{"compound": "As vacancy in the interface region of Al2O3 on As-terminated GaAs(001)", "system": "9.4 Å into the GaAs from interface 1, the upper As-terminated (001) face of GaAs against Al2O3, at a site bonded to 4 Ga", "method": "HSE06 hybrid DFT", "remark": "one site in one model; a metastable level; the defect moves or rebonds away from this site; not converged with the cell's size; this method missed its lab check", "optical (vertical) defect level for charge -2 → -3, referenced to the valence band edge of GaAs [eV]": 1.15, "reorganisation energy released in charge state -3 after vertical charge transition from -2 [eV]": 0.45, "optical (vertical) defect level for charge -3 → -2, referenced to the valence band edge of GaAs [eV]": 0.53, "reorganisation energy released in charge state -2 after vertical charge transition from -3 [eV]": 0.16, "1D configuration coordinate offset ΔQ, charge states -2/-3 [amu^½ Å]": 7.2}
{"compound": "interstitial H near the interface of HfO2 on GaAs(110)", "system": "1.9 Å into the GaAs from interface 2, the lower (110) face of GaAs against HfO2, bonded to 1 As + 1 Ga at charge +1, bonded to 1 Ga at charge -1", "method": "HSE06 hybrid DFT", "remark": "one site in one model; a metastable level; its depth differs with its charge; this method missed its lab check; includes rebonding", "optical (vertical) defect level for charge +1 → 0, referenced to the valence band edge of GaAs [eV]": 1.68, "reorganisation energy released in charge state 0 after vertical charge transition from +1 [eV]": 0.64, "optical (vertical) defect level for charge 0 → +1, referenced to the valence band edge of GaAs [eV]": -0.07, "reorganisation energy released in charge state +1 after vertical charge transition from 0 [eV]": 1.11, "1D configuration coordinate offset ΔQ, charge states +1/0 [amu^½ Å]": 10.7}